First-principles data

ferroelectric orthorhombic HfO2, complex of a substitutional Y impurity at the Hf site and a substitutional Ta impurity at the Hf site, charge +1, spin 1/2, about C1 symmetry, nucleus: Ta with 7 O at 1.92 to 2.25 Å, part of the defect, 4.84 Å from the atom with the most spin
functional: HSE
remark: transition-metal guests' couplings missed their lab check; the PAW potential made test molecules' isotropic parts too large; the electron may be partly the host's own; the isotropic part lacks core polarization; in a test radical the isotropic part was over 25% off the all-electron value
A(¹⁸¹Ta) principal component (smallest in magnitude): 0.08 MHz
intermediate-magnitude principal value of the ¹⁸¹Ta hyperfine coupling tensor: 0.20 MHz
largest-magnitude principal value of A(¹⁸¹Ta): 0.61 MHz